YbNiIn4 (space group Cmcm); r²SCAN, harmonic; Ni-sublattice mean force constant at the r2SCAN level: 103 N/m